Calculated properties

| compound | space group | system | method | remark | result | experimental value |
|---|---|---|---|---|---|---|
| Au2CuIn3Sn6 | Cm | - | vdW-DF-cx | - | density of states within about 0.4 eV of the Fermi level 0.430 states/eV per atom | - |
| SrDy2MnO5 | P4/mbm | - | PBE+U | - | formation energy -3.21 eV per atom | - |
| rhombohedral BaTiO3 | - | -1.5% axial strain in the [0001] direction | r²SCAN | - | static dielectric constant 49.4 | unstrained BaTiO3 (trigonal perovskite, R3m): static permittivity 500 (173 to 203 K, approximate, below 100 MHz) |
| YInSiMoS8 | I-4m2 | - | PET-MAD-S 1.6 (machine-learned potential) | - | volume 24.4 Å³ per atom | - |
| CuBr2 | P4/mmm | - | GFN1-xTB (tight binding) | - | elastic constant C44 -1.75 GPa | - |
| Cs2GeBrI5 | I4mm | on the lattice of Cs2SnBrI5 | GGA-PBEsol | - | calculated band gap 0.00 eV | - |
| ferroelectric LiNbO3 | R3c | -3% uniaxial strain along [1-100] | GGA-PBEsol | - | hole mass (harmonic mean over directions) 1.802 m_e; energy relative to the unstrained cell 5.291 meV/atom; uniaxial stress, positive in tension -5.447 GPa | - |
| ordered Sn0.75Si0.75Ge0.5C | P3m1 | - | LDA | doubtful: the average over energy may be far from the value at the Fermi level itself, and can even change the other way | density of states within about 0.4 eV of the Fermi level 0.154 states/eV per atom | - |
| ordered Mg0.125Zn0.875O | Pm | -0.5% axial strain in the [001] direction | WC | - | hole mass (harmonic mean over directions) 0.561 m_e | - |
| Hf3Zr2Se10 | P-3m1 | +1% biaxial strain in the (0001) plane | r2SCAN+rVV10 | - | volume 25.8 Å³ per atom | - |
| VMo4 | Fmmm | -1.5% uniaxial strain along [100] | GGA-PBE | - | longest distance from Mo to its first shell of neighbours 3.169 Å; mean transverse strain 0.385 % | - |
| wurtzite ZnO | P63mc | [1-100], [0001] shear strain component = +1.8% | GGA-PBE | - | energy relative to the unstrained cell 0.467 meV/atom; shear stress 0.664 GPa | - |